Calculations on Ta₅NbN₃ in No. 8 with PET-MAD-S 1.6 (machine-learned potential) (remark: without LO-TO splitting) yield a highest optical phonon frequency at Γ of 590 cm⁻¹.
With DFT-PBE, we obtain for CoPdTe₄ in No. 10 a near-Fermi-level density of states (DOS, window half-width ≈ 0.2 eV) of 0.404 states/eV per atom.
Calculations on hexagonal YAlO3 in P63/mmc (at 4 GPa) with DFT-r2SCAN yield a computed energy band gap of 4.5 eV.
With DFT-PBEsol, we obtain for Mn₂Fe₂PdNi₃ in No. 99 a computed energy band gap of 0.0 eV.
Calculations on Ce₃In in No. 221 with DFT (LDA) yield a mean atomic volume of 25 A^3/atom.
With PBEsol+D3(BJ), we obtain for InGaZnO₄ in No. 160 (remark: without LO-TO splitting) a highest optical phonon frequency at Γ of 641 cm⁻¹.
Calculations on MoReS2Se2 in P-6m2 with PBE+D3(BJ)+SOC yield a near-Fermi-level density of states (DOS, window half-width ≈ 0.2 eV) of 0.406 states/eV per atom.
With PBE+D3(BJ), we obtain for GaAl₂N₃ in No. 119 a mean atomic volume of 11 A^3/atom.
Calculations on Pb2STe in Pmmn with DFT-PBEsol yield a mean atomic volume of 30 A^3/atom.
With DFT-PBE, we obtain for MgZnO₂ in No. 31 a maximum distance from O to its first-shell neighbors of 2.022 Å.
Calculations on YLuO₃ in No. 194 with DFT-PBE yield a mean atomic volume of 15 A^3/atom.
With optB88-vdW, we obtain for WOSe in No. 187 (-4.5% uniaxial strain parallel to [0001]) a computed energy band gap of 0.0 eV.
With MACE-MPA-0 (machine-learned potential), we obtain for NiAgAl2 in R-3m a frequency of the lowest Γ-point optical mode (negative values denote imaginary frequencies) of 59.59 cm⁻¹.
Calculations on GaAl2As3 in Imm2 with GLLB-SC yield a harmonic mean of the directional hole effective masses of 0.230 m0.
With DFT-PBE, we obtain for Na2CrFeF6 in C2/m (-1% biaxial strain in the (001) plane) a computed energy band gap of 0.0 eV.
With PBEsol+D3(BJ), we obtain for Al4SbAs3 in P-43m an incompressibility of 71 GPa.
Calculations on GaAlAs₂ in No. 156 ((0001) biaxial strain, ε_∥ = +3.6%, ε_⊥ = 0) with GW (G0W0 from PBEsol) yield a computed energy band gap of 1.2 eV.
In the lab, MgZn2 (ε) shows a formation enthalpy of -32.7 kJ/mol, or -0.113 eV/atom. With DFT-r2SCAN, we obtain for C15 MgZn₂ in No. 227 (relaxed from the R32 structure) an E_f of -0.2 eV atom⁻¹.
Calculations on ZnGeNAs in No. 156 with DFT-PBE (remark: without LO-TO splitting) yield a highest optical phonon frequency at Γ of 471 cm⁻¹.
With PET-OMAD-S (machine-learned potential), we obtain for Ga₇P₂As₅ in No. 160 a mean atomic volume of 22 A^3/atom.
With DFT-PBEsol, we obtain for NbMoSe₄ in No. 187 (under biaxial strain of -1.5% in the (0001) plane) a near-Fermi-level density of states (DOS, window half-width ≈ 0.2 eV) of 0.464 states/eV per atom.
Calculations on PbCdSe₂ in No. 166 with DFT-PBE yield an E_f of -0.5 eV atom⁻¹.
Calculations on full-Heusler NbFe2Al in Fm-3m (+0.75% biaxial strain in the (001) plane) with DFT-PBE yield a frequency of the lowest Γ-point optical mode (negative values denote imaginary frequencies) of 222.3 cm⁻¹.
Calculations on MgMnGe₄ in No. 140 with DFT-PBE yield a magnetic moment of 0.1 μ_B/atom.